Calculated properties

NaMg2Pd2Pt [P-3m1] by DFT-r2SCAN → net moment 0.00 μB/atom